Calculated properties

We ran transition-state theory on r2SCAN+rVV10 (no better than guessing on published processes) on the initial uptake of Hf(NO3)4 after the inhibitor aniline (100 Pa; a layer with a one-molecule gap in each cell wherever it stays) on clean W(110) compared with amorphous SiO2 with an OH density of 4.1 nm⁻² (10 Pa precursor partial pressure) (remark: this method missed its lab check on sticking probabilities; first steps on ideal surfaces, not a film's selectivity; one patch of a glass that a learned potential made; the limits are for a further step that takes 1 s or no time; the slab has a lower form; this approach missed its lab check on selectivity; uptake on W(110) may be too high) and found that its lower bound on the orders of magnitude by which uptake is faster on W(110) than on SiO2 at 150 °C is 0.0 and its upper limit of the common logarithm of the uptake rate on W(110) divided by that on SiO2, 150 °C is 1.8.